Computed values

Formula  Space group  Case  Theory  Result
ordered Sn₀.₄Ge₀.₂Si₀.₄  #166  -  LDA  density of states within about 0.2 eV of the Fermi energy 0.138 states/eV per atom
In6P3AsSb2  P3m1  -1% uniaxial strain along [1-100]  r2SCAN+D3(BJ)-ATM+SOC  strain energy per atom 0.665 meV atom⁻¹; uniaxial stress (tension positive) -0.737 GPa
C1 Sn1  #136  ε_[001] = +1%, uniaxial  r2SCAN+D3(BJ)-ATM  atomic volume 16.8 Å³/atom
Al1 In2 Mg1  #119  +1.5% (001) biaxial strain  r²SCAN  lattice strain perpendicular to the (001) planes -1.380 %
Lu1 Se4 Ta1  #13  ε_[010] = -3%, uniaxial  PET-OMat-S (machine-learned potential)  atomic volume 24.5 Å³/atom
Mg3Zn4Te7  R3m  -  SevenNet-l3i5 (machine-learned potential)  atomic volume 31.7 Å³/atom
V  #229  -  LDA+SOC  density of states within about 0.4 eV of the Fermi energy 1.685 states/eV per atom
B1 In3 N2 P2  #115  -1.5% (001) biaxial strain  TM  atomic volume 16.4 Å³/atom